First-principles data

Ga3PAsSb (Imm2) by GGA-PBEsol => lowest zone-center optical phonon frequency (negative if imaginary) 56.49 cm^-1
rhombohedral V4HfCN4 (R3m) by MACE-MPA-0 (machine-learned potential) => lowest zone-center optical phonon frequency (negative if imaginary) 79.82 cm^-1